Calculated properties

crystal	symmetry	system	functional	result
BaSi2O5	C2/c	at 300 K	r²SCAN	lattice part of the thermal conductivity along c 0.83 W/m-K
MnMoTeO6	P21212	300 K	r2SCAN+U+rVV10	lattice thermal conductivity along the b axis 3.1 W/m-K
Ca2RuH6	Fm-3m	300 K	r²SCAN	lattice thermal conductivity κ_L 16 W/m-K; isotopically pure lattice thermal conductivity 17 W/m-K; lattice thermal diffusivity 8.1 mm²/s; specific-heat-weighted anharmonic phonon linewidth in percent of frequency 1.0
In3GaO6	Ia-3	at 300 K	r²SCAN	lattice thermal conductivity κ_L 8.1 W/m-K; isotopically pure lattice thermal conductivity 8.1 W/m-K; polycrystalline lattice thermal conductivity (100 nm grain size) 4.7 W/m-K; lattice thermal diffusivity 3.0 mm²/s; volumetric specific heat at constant volume 2.66 MJ/(m³ K); specific-heat-weighted anharmonic phonon linewidth in percent of frequency 2.3